Computed values

We ran PBEsol ΔSCF on HSE06 geometries on a Ga atom (bonded to 2 N at 1.89 to 1.95 Å and 2 O at 1.98 to 2.00 Å; bonded to the added O; 0.8 Å into the GaN from the interface at the Ga face (0001) of GaN) at an N vacancy with added O (charge +1; 1.3 Å into the GaN from the interface at the Ga face (0001) of GaN) in a stack of GaN with SiO₂ films on its polar faces (remark: atoms' shifts narrowly missed their lab check; one small model of the interface) and found that its Ga 2p core-level shift relative to the same atom in the defect-free structure is 0.85 eV, its initial-state component of the Ga 2p CLS vs. the same atom in the defect-free cell is 0.76 eV and its final-state contribution to the Ga 2p core-level shift relative to the same atom without the defect is 0.09 eV.
We ran LAK ΔSCF on r²SCAN geometries on a Ga atom (neighbours O at 1.78, 1.82, 1.87 and 1.95 Å; nearest metal Ga at 2.75 Å; 2.37 Å from the defect) at an O vacancy (charge +2; the missing O was bonded to 1 In and 2 Ga; nearest metals Ga at 2.4 Å, In at 2.5 Å, Ga at 2.5 Å, Zn at 2.9 Å and Zn at 3.3 Å) in amorphous In-Ga-Zn oxide (In:Ga:Zn = 1:3:2) (remark: not checked against measurements; a learned potential made the glass; without the cell's charged background, about 0.2 eV higher per unit of positive charge) and found that its ΔBE(Ga 2p) relative to the Ga mean in the defect-free film is 0.43 eV.
We ran r²SCAN ΔSCF on HSE06 geometries on a Ga atom (bonded to 1 H at 1.74 Å, 2 O at 1.88 to 1.97 Å and 1 Sb at 2.54 Å; 0.8 Å into the GaSb from the interface) in a stack of Al₂O₃ on the Ga-terminated GaSb(001) surface (remark: atoms' shifts narrowly missed their lab check; one small model of the interface) and found that its Ga 2p binding energy shift relative to the average inside the GaSb layer is 0.20 eV.
We ran HSE06 ΔSCF on r²SCAN geometries on Si replacing P in zinc-blende GaP (charge -1, atom: Ga with 1 Si at 2.35 Å and 3 P at 2.37 Å, 2.3 Å from the defect) (remark: such values missed their lab check, which had only other elements; one k-point can split like atoms by about 0.3 eV) and found that its change in gallium 2p binding energy from its perfect-crystal value is -0.76 eV.
When a Ga atom (neighbours O at 1.83, 1.83, 1.85 and 1.89 Å; nearest metal Ga at 2.85 Å; 3.35 Å from the defect) at interstitial H (charge +1; as a hydroxyl; nearest metals Zn at 2.4 Å, Ga at 2.5 Å, Ga at 2.8 Å, Ga at 2.8 Å and Ga at 2.9 Å) in amorphous gallium-zinc oxide (2:1 Ga:Zn) is calculated with r²SCAN ΔSCF (remark: not checked against measurements; a learned potential made the glass; includes a lasting rearrangement of the glass; without the cell's charged background, about 0.2 eV higher per unit of positive charge), the ΔBE(Ga 2p) relative to the Ga mean in the defect-free film is 0.29 eV.
We ran HSE06 ΔSCF on r²SCAN geometries on a Ga atom (with a share of the trapped electrons; neighbours O at 1.86, 1.88 and 1.96 Å; nearest metal Zn at 2.46 Å; 1.83 Å from the defect) at an O vacancy holding one H (charge -1; as H on metal; the missing O was bonded to 1 Ga and 2 Zn; nearest metals Zn at 1.4 Å, Ga at 1.8 Å, Zn at 2.0 Å, Zn at 3.4 Å and In at 3.6 Å) in amorphous In-Ga-Zn oxide (In:Ga:Zn = 1:1:4) (remark: not checked against measurements; a learned potential made the glass; it may ionize in a larger cell; metals trap two of the electrons, and in HSE06 such forms are almost never as stable as charge +1; without the cell's charged background, about 0.2 eV higher per unit of positive charge) and found that its ΔBE(Ga 2p) relative to the Ga mean in the defect-free film is -1.36 eV.
When a Ga atom (bonded to 3 N at 1.96 to 2.09 Å and 1 Ga at 2.65 Å; 1.8 Å from the defect's centre; 6.2 Å into the GaN from the interface at the Ga face (0001) of GaN) at an N vacancy (charge -1; 6.0 Å into the GaN from the interface at the N face (000-1) of GaN) in a stack of GaN with Si₃N₄ films on its polar faces is calculated with HSE06 ΔSCF (remark: atoms' shifts narrowly missed their lab check; one small model of the interface), the Ga 2p core-level shift relative to the same atom in the defect-free structure is -0.82 eV.
We ran LAK ΔSCF on r²SCAN geometries on a Ga atom (neighbours O at 1.84, 1.84 and 1.85 Å; H at 1.62 Å; nearest metal Ga at 3.11 Å; 1.62 Å from the defect) at an O vacancy holding one H (charge +1; as H on metal; the missing O was bonded to 1 In and 2 Ga; nearest metals Ga at 1.8 Å, In at 2.2 Å, Ga at 2.5 Å, Ga at 3.4 Å and Ga at 3.8 Å) in In-Ga-Zn oxide (amorphous, 2:3:1 metal atomic ratio) (remark: not checked against measurements; a learned potential made the glass; without the cell's charged background, about 0.2 eV higher per unit of positive charge) and found that its ΔBE(Ga 2p) relative to the Ga mean in the defect-free film is -0.19 eV.
When a Ga atom (with a share of the trapped electrons; neighbours O at 1.86, 1.90 and 1.94 Å; nearest metal Ga at 2.46 Å; 1.56 Å from the defect) at an O vacancy (charge 0; the missing O was bonded to 3 Ga and 1 Zn; nearest metals Ga at 1.6 Å, Ga at 1.8 Å, Ga at 2.1 Å, Zn at 2.7 Å and Ga at 3.5 Å) in amorphous gallium-zinc oxide (5:1 Ga:Zn) is calculated with HSE06 ΔSCF on r²SCAN geometries (remark: not checked against measurements; a learned potential made the glass), the ΔBE(Ga 2p) relative to the Ga mean in the defect-free film is -0.48 eV.
We ran LAK ΔSCF on r²SCAN geometries on a Ga atom (with a share of the trapped electrons; neighbours O at 1.87, 1.91 and 1.96 Å; nearest metal Ga at 2.66 Å; 1.73 Å from the defect) at an O vacancy (charge 0; the missing O was bonded to 1 In and 2 Ga; nearest metals Ga at 1.5 Å, Ga at 1.7 Å, In at 2.2 Å, Ga at 3.5 Å and Ga at 3.6 Å) in amorphous In-Ga oxide (In:Ga = 1:5) (remark: not checked against measurements; a learned potential made the glass) and found that its ΔBE(Ga 2p) relative to the Ga mean in the defect-free film is -0.39 eV.
When a Ga atom (neighbours O at 1.82, 1.82, 1.89 and 1.89 Å; nearest metal In at 3.14 Å; 2.32 Å from the defect) at interstitial H (charge +1; as a hydroxyl; nearest metals Ga at 2.3 Å, In at 2.4 Å, Ga at 2.6 Å, In at 3.0 Å and In at 3.4 Å) in amorphous indium-gallium oxide (2:1 In:Ga) is calculated with HSE06 ΔSCF on r²SCAN geometries (remark: not checked against measurements; a learned potential made the glass; without the cell's charged background, about 0.2 eV higher per unit of positive charge), the ΔBE(Ga 2p) relative to the Ga mean in the defect-free film is 0.12 eV.
We ran HSE06 ΔSCF on r²SCAN geometries on a Ga atom (with a share of the trapped electrons; neighbours O at 1.82, 1.87 and 1.94 Å; nearest metal In at 2.59 Å; 2.11 Å from the defect) at an O vacancy holding one H (charge -1; as H on metal; the missing O was bonded to 2 In, 1 Ga and 1 Zn; nearest metals Zn at 2.0 Å, Ga at 2.1 Å, In at 2.3 Å, In at 2.5 Å and In at 3.2 Å) in In-Ga-Zn oxide (amorphous, 3:1:1 metal atomic ratio) (remark: not checked against measurements; a learned potential made the glass; it may ionize in a larger cell; metals trap two of the electrons, and in HSE06 such forms are almost never as stable as charge +1; without the cell's charged background, about 0.2 eV higher per unit of positive charge) and found that its ΔBE(Ga 2p) relative to the Ga mean in the defect-free film is -1.00 eV.
When a Ga atom (with a share of the trapped electrons; neighbours O at 1.88, 1.90 and 1.91 Å; nearest metal Ga at 2.41 Å; 4.21 Å from the defect) at interstitial H (charge -1; as a hydroxyl; nearest metals Zn at 2.2 Å, Zn at 2.5 Å, Ga at 2.7 Å, Ga at 2.8 Å and Ga at 3.0 Å) in amorphous gallium-zinc oxide (1:1 Ga:Zn) is calculated with HSE06 ΔSCF on r²SCAN geometries (remark: not checked against measurements; a learned potential made the glass; metals trap two of the electrons; without the cell's charged background, about 0.2 eV higher per unit of positive charge), the ΔBE(Ga 2p) relative to the Ga mean in the defect-free film is -0.86 eV.
When a Ga atom (neighbours O at 1.89, 1.91, 1.99 and 2.06 Å; H at 1.58 Å; nearest metal In at 2.99 Å; 1.58 Å from the defect) at an O vacancy holding one H (charge -1; as H on metal; the missing O was bonded to 2 Ga; nearest metals Ga at 1.9 Å, Ga at 2.3 Å, Zn at 2.6 Å, Ga at 2.9 Å and Zn at 3.0 Å) in In-Ga-Zn oxide (amorphous, 1:4:1 metal atomic ratio) is calculated with r²SCAN ΔSCF (remark: not checked against measurements; a learned potential made the glass; metals trap two of the electrons, and in HSE06 such forms are almost never as stable as charge +1; without the cell's charged background, about 0.2 eV higher per unit of positive charge), the ΔBE(Ga 2p) relative to the Ga mean in the defect-free film is -0.15 eV.
We ran r²SCAN ΔSCF on a Ga atom (with a share of the trapped electrons; neighbours O at 1.90, 1.91 and 1.95 Å; nearest metal In at 2.69 Å; 1.46 Å from the defect) at an O vacancy holding one H (charge -1; as H on metal; the missing O was bonded to 1 In and 2 Ga; nearest metals Ga at 1.5 Å, In at 1.6 Å, Ga at 2.3 Å, Ga at 3.3 Å and In at 3.4 Å) in amorphous indium-gallium oxide (1:2 In:Ga) (remark: not checked against measurements; a learned potential made the glass; metals trap two of the electrons, and in HSE06 such forms are almost never as stable as charge +1; without the cell's charged background, about 0.2 eV higher per unit of positive charge) and found that its ΔBE(Ga 2p) relative to the Ga mean in the defect-free film is -0.63 eV.
When a Ga atom (with a share of the trapped electrons; neighbours O at 1.85, 1.89 and 1.92 Å; nearest metal Zn at 2.47 Å; 4.17 Å from the defect) at interstitial H (charge -1; as a hydroxyl; nearest metals Zn at 2.4 Å, Ga at 2.4 Å, Zn at 2.5 Å, Zn at 2.7 Å and Zn at 2.7 Å) in amorphous gallium-zinc oxide (1:5 Ga:Zn) is calculated with r²SCAN ΔSCF (remark: not checked against measurements; a learned potential made the glass; metals trap two of the electrons, and in HSE06 such forms are almost never as stable as charge +1; includes a lasting rearrangement of the glass; without the cell's charged background, about 0.2 eV higher per unit of positive charge), the ΔBE(Ga 2p) relative to the Ga mean in the defect-free film is -0.75 eV.